First-principles data

Q: What does r²SCAN give for Ru3Co3Ge2Si4 (Amm2)?
A: The lattice parameter a is 5.804 Å, the b lattice parameter is 4.094 Å and the cell parameter along the c axis is 12.20 Å.

Q: What does AM05 give for a (010) slab of CdCu₂GeSSe₃ (Cm) (thickness t = 4.0 Å) (remark: doubtful: it includes the strain energy of another functional's geometry)?
A: The surface energy σ is 0.43 J/m2.